Simulation summary

Tl3Cl2I [P-6m2, no. 187], neutral iodine vacancy (VI), supercell size: 24 atoms
functional: hybrid DFT (HSE06)
remark: doubtful
total spin magnetic moment of the cell: 0.500 Bohr magnetons
largest on-site spin moment: 0.017 Bohr magnetons

Ba2ZnMoO6 [Fm-3m, no. 225], (110) facet, 11.6 Å slab
functional: DFT (PBE)
electron affinity (EA): 3.48 eV